Calculated properties

gas-phase dissociative ionization e⁻ + SiMe(NH2)2 → Si(NH2)2⁺ + CH3 + 2 e⁻; CCSD(T)//ωB97X-D3(BJ) (remark: not checked against measurements); 0 K thermochemical threshold energy: 9.87 eV
the gas-phase dissociative ionization e⁻ + SiH(OEt)3 → Si(OEt)3 + H⁺ + 2 e⁻; B2GP-PLYP-D3(BJ)//ωB97X-D3(BJ) (remark: not checked against measurements); 0 K thermochemical threshold energy: 17.62 eV
Ag⁺ production in the gas phase through e⁻ + AgBr → Ag⁺ + Br + 2e⁻; CCSD(T)//ωB97X-D3(BJ) (remark: not checked against measurements; includes a large, rough spin-orbit shift); 0 K thermochemical threshold energy: 10.31 eV
gas-phase dissociative electron attachment e⁻ + Si(NEt2)(OMe)3 → Si(NEt2)(OMe)2 + OCH3⁻; r2SCAN-D4//ωB97X-D3(BJ) (remark: not checked against measurements); 0 K thermochemical threshold energy: 3.50 eV
gas-phase electron-impact dissociative ionization e + SiH(OH) → SiH⁺ + OH + 2e; PBE0-D3(BJ)//ωB97X-D3(BJ) (remark: not checked against measurements); 0 K thermochemical threshold energy: 13.03 eV
gas-phase dissociative ionization e⁻ + HfI(NMe2)2 → Hf(NMe2)2 + I⁺ + 2 e⁻; PBE0-D3(BJ)//ωB97X-D3(BJ) (remark: not checked against measurements; includes a large, rough spin-orbit shift); 0 K thermochemical threshold energy: 14.25 eV
gas-phase ion-pair formation e⁻ + Co(tmeda) → Co⁻ + tmeda⁺ + e⁻, tmeda: tetramethylethylenediamine; PBE0-D3(BJ)//ωB97X-D3(BJ) (remark: not checked against measurements; a ground state's spin is unsure); 0 K thermochemical threshold energy: 6.90 eV
reaction GaCl2(NH3)(g) + e⁻ → GaCl(NH3)⁺(g) + Cl(g) + 2e⁻; ωB97M-V//ωB97X-D3(BJ) (remark: not checked against measurements); 0 K thermochemical threshold energy: 10.65 eV